Ag<sub>3</sub>As<sub>0.5</sub>P<sub>0.5</sub>O<sub>4</sub> in P-43n, cubic, statistically disordered mixed crystal by DFT-r2SCAN (remark: The cell didn't keep the structure that is given, since the atoms of one kind of site moved 0.28 Å together, so its values are those of a distorted form) -> formation energy -0.99 eV/atom
SrRh2O4 in Pmmn, (011) surface, ending in half a plane of O over Sr, 2 O and 4 Rh, from the bulk band edges by DFT-r2SCAN -> ionization potential 4.11 eV